Simulation summary

NiAs-type MoN, +2.25% biaxial strain in the (0001) plane by DFT-PBEsol => mean density of states in a window of roughly ±0.2 eV centred on E_F 0.466 states/eV per atom, mean magnitude of the group velocity on the Fermi surface 6.773 10⁵ m/s, strain energy 20.11 meV atom⁻¹, mean biaxial stress (tension positive) 14.45 GPa
Pb3S2Se (I4/mmm, #139), +1.6% biaxial strain in the (001) plane by WC => calculated band gap 0.4 eV
fluorite-type CoSi2 (Fm-3m) by DFT-PBE => lowest zone-centre optic mode frequency (negative when imaginary) 329.5 1/cm
SnSiS4 (I-4, #82), on the lattice of SnGeS4 by DFT (LDA) (remark: doubtful) => directional harmonic mean hole mass ⟨1/m_h*⟩⁻¹ 0.733 m_e
InSc5N6 (P-6m2, #187) by DFT-PBEsol => directional harmonic mean hole mass ⟨1/m_h*⟩⁻¹ 0.298 m_e
PtPdCo2Si4 (Pm, #6) by optB88-vdW => density of states at the Fermi level 0.218 states/eV per atom
BiNiO2S (P4mm) by AM05 => calculated band gap 0.0 eV
beta-Ge3N4 (P63/m) by SevenNet-l3i5 (machine-learned potential) => energy relative to the P31c phase -3.01 meV atom⁻¹
Ba5Bi3 (P6_3/mcm, #193) by DFT-PBEsol => lattice parameter a 10.18 Å, c 7.760 Å, theoretical density 6.260 g/cm^3, mean NN distance 3.544 Å [expt.: a = 10.13, c = 7.79 Å (Mn5Si3 type, X-ray diffraction), density 6.31 g/cm³ (Mn5Si3 type, X-ray diffraction)]
Cd2SSe (R-3m, #166) by r2SCAN+rVV10 => volume per atom 21 Å³ per atom
Hg5Se2Te3 (C2), +1.5% biaxial strain in the (001) plane by SevenNet-0 (machine-learned potential) => strain energy 1.575 meV atom⁻¹, mean biaxial stress (tension positive) 0.491 GPa
Cs2RbBiF6 (Fm-3m, #225), +0.8% biaxial strain in the (001) plane by DFT (r2SCAN) => strain energy 0.360 meV atom⁻¹, mean biaxial stress (tension positive) 0.602 GPa